Simulation summary

Within r2SCAN, the vacancy-type Frank partial dislocation in AlAs (No. 216) (b = 1/3⟨111⟩, line direction ⟨110⟩, stacking fault on (111), lowest-energy core structure found, dislocation dipole array with core separation 17 Å) (remark: not checked against measurements) is found to have a coefficient of ln(R/r_c) in the elastic energy per unit length of 0.333 eV/Å and an excess volume per unit length, mean of the Al and As cores of 2.5 Å³/Å.